First-principles data

Task: estimate the harmonic transition-state theory on rev-vdW-DF2 result for the elementary step Al(C2H5)3F* → Al(C2H5)2F* + C2H5* on IrAl(110) with mixed Al/Ir termination (remark: this method missed its lab check on barriers; a bond is so stretched that an adsorbate may be little more than its pieces).
Answer: log10 of the forward rate constant in s⁻¹ at 200 °C 12.8, log10 of the forward rate constant in s⁻¹ at 300 °C 13.0 and log10 of the forward rate constant in s⁻¹ at 400 °C 13.1